Calculations on GaAlB2N4 [R3m] (10 GPa) with HSE06 hybrid DFT yield a calculated band gap of 4.0 eV.
With DFT-LDA, we obtain for La2MoWN6 [Pm] (remark: doubtful: the gap is so narrow that the bands may be crossed or inverted) a calculated band gap of 0.1 eV.
With HSE06 hybrid DFT, we obtain for Sr3Ti2HfO9 [P-3m1] a calculated band gap of 3.8 eV.
Calculations on Na2Mg2PSb [P4mm] with M06 yield a calculated band gap of 2.5 eV.